r2SCAN+U predicts that Mn3CoMgO8 in C2/m, #12 has an other spins edge below the valence band top of 0.55 eV and an other spins edge above the conduction band bottom of 0.62 eV. r2SCAN+rVV10 predicts that EuCl3·6H2O in P2/c, #13 has an other spins edge below the valence band top of 0.09 eV and an other spins edge above the conduction band bottom of 3.85 eV. r2SCAN+U gives SnCrGeO6 in P42nm, #102 an other spins edge below the valence band top of 0.22 eV and an other spins edge above the conduction band bottom of 1.87 eV. r2SCAN+U predicts that Rb2V3O8 in P4bm has an other spins edge below the valence band top of 2.03 eV and an other spins edge above the conduction band bottom of 0.04 eV. r2SCAN+U gives Ni2CuTeO6 in P1, #1 an other spins edge below the valence band top of 0.21 eV and an other spins edge above the conduction band bottom of 0.65 eV. r2SCAN+U gives rhombohedral MnNiLa2O6 in R-3, #148 an other spins edge below the valence band top of 0.61 eV and an other spins edge above the conduction band bottom of 1.02 eV. r2SCAN+U gives PuNi3Cs2F12 in C2/m, #12 an other spins edge below the valence band top of 0.27 eV and an other spins edge above the conduction band bottom of 0.97 eV. r2SCAN+rVV10 gives Cs4(O2)F3 in C2/c an other spins edge below the valence band top of 0.45 eV and an other spins edge above the conduction band bottom of 2.72 eV.